Computed values

- Cd23Mg8PbSe32 [P-42m]: HSEsol computed SOC-corrected band gap 1.23 eV, mass density 5.16 g/cm³, formation energy with respect to competing phases 23 meV per atom
- SnZn4Hg4Mg7S16 [I-4]: r²SCANh computed SOC-corrected band gap 0.93 eV, mass density 4.19 g/cm³, formation energy with respect to competing phases 67 meV per atom